With DFT-r2SCAN, we obtain for TaMnRu2 [P4/mmm, No. 123] an electron occupation of the 5d subshell per tantalum atom of 3.8, an occupied Ta 5d band centre relative to EF of -3.32 eV, an electron occupation of the 3d subshell per manganese atom of 5.5, an occupied Mn 3d band centre relative to EF of -2.83 eV, an electron occupation of the 4d subshell per ruthenium atom of 7.4 and an occupied Ru 4d band centre relative to EF of -2.72 eV.
With DFT-r2SCAN, we obtain for La2Co2Ni15 [R-3m] an electron occupation of the 5d subshell per lanthanum atom of 2.6, an occupied La 5d band centre relative to EF of -2.92 eV, an electron occupation of the 4f subshell per lanthanum atom of 0.2, an occupied La 4f band centre relative to EF of -1.90 eV, an electron occupation of the 3d subshell per cobalt atom of 7.7 and an occupied Co 3d band centre relative to EF of -2.77 eV.
With DFT-r2SCAN, we obtain for AgAl [R-3m, No. 166] an electron occupation of the 4d subshell per silver atom of 9.8, an occupied Ag 4d band centre relative to EF of -5.29 eV, an electron occupation of the 3p subshell per aluminum atom of 2.2 and an occupied Al 3p band centre relative to EF of -4.23 eV.
Calculations on CaH2P2O7 [C2/c, No. 15] with DFT-r2SCAN yield an electron occupation of the 1s subshell per hydrogen atom of 0.4, a barycentre of the filled part of the H 1s band referenced to the valence band edge Ev of -7.17 eV, an electron occupation of the 3p subshell per phosphorus atom of 1.1, a barycentre of the filled part of the P 3p band referenced to the valence band edge Ev of -4.97 eV, an electron occupation of the 2p subshell per oxygen atom of 5.1 and a barycentre of the filled part of the O 2p band referenced to the valence band edge Ev of -2.54 eV.
Calculations on Rb3SrZn2F9 [P-3m1, No. 164] with DFT-r2SCAN yield an electron occupation of the 4p subshell per rubidium atom of 6.0, a barycentre of the filled part of the Rb 4p band referenced to the valence band edge Ev of -8.00 eV, an electron occupation of the 3d subshell per zinc atom of 10, a barycentre of the filled part of the Zn 3d band referenced to the valence band edge Ev of -2.87 eV, an electron occupation of the 2p subshell per fluorine atom of 5.8 and a barycentre of the filled part of the F 2p band referenced to the valence band edge Ev of -2.08 eV.
With r2SCAN+rVV10, we obtain for C2H7CeO8S [P-1, No. 2] an electron occupation of the 5d subshell per cerium atom of 1.1, a barycentre of the filled part of the Ce 5d band referenced to the valence band edge Ev of -6.84 eV, an electron occupation of the 4f subshell per cerium atom of 1.2, a barycentre of the filled part of the Ce 4f band referenced to the valence band edge Ev of -0.30 eV, an electron occupation of the 1s subshell per hydrogen atom of 0.5 and a barycentre of the filled part of the H 1s band referenced to the valence band edge Ev of -8.23 eV.
Calculations on Mn5Cr3O16 [Cm, No. 8] with r2SCAN+U yield an electron occupation of the 3d subshell per manganese atom of 4.8, a barycentre of the filled part of the Mn 3d band referenced to the valence band edge Ev of -4.64 eV, an electron occupation of the 3d subshell per chromium atom of 3.9, a barycentre of the filled part of the Cr 3d band referenced to the valence band edge Ev of -3.37 eV, an electron occupation of the 2p subshell per oxygen atom of 4.8 and a barycentre of the filled part of the O 2p band referenced to the valence band edge Ev of -3.67 eV.
Calculations on LaPt2AuSi [P4/nmm] with DFT-r2SCAN yield an electron occupation of the 5d subshell per lanthanum atom of 2.0, an occupied La 5d band centre relative to EF of -3.38 eV, an electron occupation of the 4f subshell per lanthanum atom of 0.2, an occupied La 4f band centre relative to EF of -2.53 eV, an electron occupation of the 5d subshell per platinum atom of 9.0 and an occupied Pt 5d band centre relative to EF of -3.98 eV.
Calculations on Ag5Au6Ge [Immm, No. 71] with DFT-r2SCAN yield an electron occupation of the 4d subshell per silver atom of 9.9, an occupied Ag 4d band centre relative to EF of -4.65 eV, an electron occupation of the 5d subshell per gold atom of 9.8, an occupied Au 5d band centre relative to EF of -4.40 eV, an electron occupation of the 4s subshell per germanium atom of 1.8 and an occupied Ge 4s band centre relative to EF of -8.17 eV.
With DFT-r2SCAN, we obtain for Ba2Ir3 [Cmce, No. 64] an electron occupation of the 5p subshell per barium atom of 6.0, an occupied Ba 5p band centre relative to EF of -13.49 eV, an electron occupation of the 5d subshell per iridium atom of 8.2 and an occupied Ir 5d band centre relative to EF of -2.55 eV.
Calculations on NbCoIr [P63/mmc, No. 194] with DFT-r2SCAN yield an electron occupation of the 4d subshell per niobium atom of 4.3, an occupied Nb 4d band centre relative to EF of -3.54 eV, an electron occupation of the 3d subshell per cobalt atom of 7.8, an occupied Co 3d band centre relative to EF of -2.49 eV, an electron occupation of the 5d subshell per iridium atom of 7.9 and an occupied Ir 5d band centre relative to EF of -3.87 eV.
With r2SCAN+rVV10, we obtain for CsLaMgSe3 [Cmcm, No. 63] an electron occupation of the 5p subshell per cesium atom of 6.0, a barycentre of the filled part of the Cs 5p band referenced to the valence band edge Ev of -7.56 eV, an electron occupation of the 5d subshell per lanthanum atom of 1.8, an electron occupation of the 4f subshell per lanthanum atom of 0.2, a barycentre of the filled part of the La 4f band referenced to the valence band edge Ev of -0.64 eV and an electron occupation of the 4p subshell per selenium atom of 5.0.
With r2SCAN+rVV10, we obtain for C16H17ClN4OS [P-1, No. 2] an electron occupation of the 2p subshell per nitrogen atom of 3.6, a barycentre of the filled part of the N 2p band referenced to the valence band edge Ev of -5.15 eV, an electron occupation of the 3p subshell per sulfur atom of 4.4, a barycentre of the filled part of the S 3p band referenced to the valence band edge Ev of -1.03 eV, an electron occupation of the 3p subshell per chlorine atom of 5.1 and a barycentre of the filled part of the Cl 3p band referenced to the valence band edge Ev of -3.44 eV.
With r2SCAN+rVV10, we obtain for RbTiICl4 [C2/m] an electron occupation of the 4p subshell per rubidium atom of 6.0, a barycentre of the filled part of the Rb 4p band referenced to the valence band edge Ev of -9.34 eV, an electron occupation of the 3d subshell per titanium atom of 2.5, an electron occupation of the 5p subshell per iodine atom of 5.5, a barycentre of the filled part of the I 5p band referenced to the valence band edge Ev of -0.45 eV and an electron occupation of the 3p subshell per chlorine atom of 5.4.
With DFT-r2SCAN, we obtain for Mn2Pd9In [P4/mmm, No. 123] an electron occupation of the 3d subshell per manganese atom of 5.4, an occupied Mn 3d band centre relative to EF of -2.87 eV, an electron occupation of the 4d subshell per palladium atom of 9.4, an occupied Pd 4d band centre relative to EF of -2.63 eV, an electron occupation of the 5s subshell per indium atom of 1.1 and an occupied In 5s band centre relative to EF of -5.93 eV.
Calculations on CH6F6N3P [R-3m, No. 166] with r2SCAN+rVV10 yield an electron occupation of the 2p subshell per carbon atom of 1.8, a barycentre of the filled part of the C 2p band referenced to the valence band edge Ev of -5.99 eV, an electron occupation of the 1s subshell per hydrogen atom of 0.5, a barycentre of the filled part of the H 1s band referenced to the valence band edge Ev of -7.31 eV, an electron occupation of the 3p subshell per phosphorus atom of 0.8 and a barycentre of the filled part of the P 3p band referenced to the valence band edge Ev of -7.67 eV.